{"compound": "clean Ge(001)-2x1", "system": "neutral N atom on Ge's site, A = 1.28 nm² per surface cell", "method": "r²SCAN+rVV10", "mean bond length of N to its host neighbors in the ninth layer [Å]": 2.13}
{"compound": "Q³ α-cristobalite SiO2(101) surface (4.9 SiOH nm⁻²)", "system": "band of the wag of SiH2 bonded to Cl and O (one mode per cell) at the reacting site after the step O-SiMe3* + SiH2Cl2 → O-SiH2Cl* + SiMe3Cl (earlier: SiMe3(NMe2) binds at O-H and loses NMe2 as HNMe2), in-plane cell area of 1.6 nm²", "method": "DFT-PBEsol", "remark": "not checked against measurements; the product may have lower forms", "infrared band strength per cell for out-of-plane polarisation [km/mol]": 32}
{"compound": "bare β-Si3N4 (0001) surface", "system": "O atom (in C12H9Co2O6; bonded to C, and to Si of the surface; O-C 1.32 Å, O-surface Si 1.69 Å; one of 2 alike) of reacted dicobalt hexacarbonyl tert-butylacetylene (split into C12H9Co2O6 (on N and Si) and H (on N)), surface concentration Γ = 0.67 nm⁻²", "method": "r²SCAN ΔSCF on r²SCAN+rVV10 geometries", "remark": "its lab check passed, but had no case like this; the surface is metastable, as it has a lower form; other products may be lower", "binding energy E_b of the oxygen 1s level with respect to the vacuum level of the surface without adsorbates (calibrated to one measured line) [eV]": 537.82}
{"compound": "amorphous Ga2O3", "system": "Ga atom (bonded to 5 O; to 4 O without the defect; 2.60 Å from the defect) at interstitial H (charge -1; as a hydroxyl; nearest metals Ga at 2.4 Å, Ga at 2.5 Å, Ga at 2.6 Å, Ga at 2.6 Å and Ga at 2.9 Å)", "method": "DFT (r2SCAN)", "remark": "such values missed their lab check; a learned potential made the glass; metals trap two of the electrons; includes a lasting rearrangement of the glass", "⁷¹Ga C_Q [MHz]": -14.0, "EFG asymmetry parameter η": 0.57}
{"compound": "an O vacancy near the interface of amorphous La2O3 on amorphous SiO2", "system": "6.1 Å into the amorphous La2O3 from interface 1, at a site bonded to 4 La", "method": "HISS", "remark": "one site in one model; the glass itself may hold the carrier; includes a wider rearrangement of the stack; not converged with the cell's size; the same calculation in HSE06 missed its lab check", "(+1/0) charge transition level above the a-La2O3 VBM [eV]": 4.43}
{"compound": "amorphous indium-zinc oxide (1:2 In:Zn)", "system": "In atom (neighbours O at 2.07, 2.08, 2.10 and 2.13 Å; nearest metal Zn at 3.12 Å; 2.37 Å from the defect) at an O vacancy with one H 2.4 Å away (charge 0; as H on metal; the missing O was bonded to 2 In and 1 Zn; the metals nearest to the vacant site are In at 1.8 Å, Zn at 1.8 Å, In at 2.4 Å, In at 3.1 Å and Zn at 3.7 Å)", "method": "HSE06 on r²SCAN geometries", "remark": "not checked against measurements; a learned potential made the glass; this method's Ga and In couplings were 30 to 70% too small in two measured radicals; the isotropic part lacks core polarization; this form is never the stable one in HSE06", "isotropic hyperfine interaction with the indium-115 nucleus [MHz]": 58.8, "¹¹⁵In HFCC (smallest-magnitude principal component) [MHz]": 55.1, "principal value of A(¹¹⁵In) with the second-largest magnitude [MHz]": 56.0, "¹¹⁵In HFCC (largest-magnitude principal component) [MHz]": 65.4}
{"compound": "HfO2", "space_group": "Pca21, no. 29", "system": "hydrogen interstitial next to an oxygen vacancy (H_i–V_O), charge -3, at a 3-fold site of O, C1 symmetry, local vibrational mode: the 2nd highest of 3", "method": "DFT (r2SCAN)", "remark": "the structure may be metastable in r2SCAN", "H→D isotope shift of the defect's harmonic vibrational frequency [cm^-1]": -321.2, "ν(H)/ν(D) (harmonic, H → D at the defect)": 1.368}
{"compound": "HfZrO4", "space_group": "Pc", "system": "F on O's site next to Ti on Hf's site, polar orthorhombic phase, Hf and Zr in alternate (001) planes, charge +2, spin 1/2, on the O site with 1 Hf and 2 Zr at a mean 2.11 Å, about C1 symmetry, nucleus: Ti with 6 O at 1.88 to 2.11 Å and 1 F at 2.44 Å, part of the defect, 2.1 Å from the atom with the most spin", "method": "DD-PBE0 on HSE06 geometries", "remark": "transition-metal guests' couplings missed their lab check; the orbital term is left out, and may be large", "⁴⁷Ti anisotropic hyperfine coupling b (A∥ = a + 2b) [MHz]": 0.21}